InGaZnO4 (space group P2/m), vacancy of In next to a vacancy of O, with its cations ordered, on the In site with 6 O neighbours at a mean 2.19 Å and the O site with 3 In + 1 Zn neighbours at a mean 2.12 Å, net spin 1 μB at charge 0 and 0 μB at charge -1 by hybrid DFT (HSE06) (remark: such barriers missed their lab check, and real ones can be far lower) → classical capture barrier from the configuration-coordinate curves (electron capture at charge 0) 0.09 eV
amorphous SiO2 with 4.1 OH per nm², RuO4 adsorbed on a full inhibitor layer of butylphosphonic acid (bound by BuPO3H2 + OH* → PC4H10O3* + H2O; 3.4 per nm²), 1.45 nm² cell by rev-vdW-DF2//r2SCAN+rVV10 (remark: not checked against measurements; one patch of a glass that a learned potential made; the slab has a lower form) → molecular adsorption energy (negative if bound) -0.54 eV